First-principles data

formula, space group, method, calculated smallest direct gap [eV]
trigonal Ga2AlPAs2, #156, DFT-HSE06, 1.869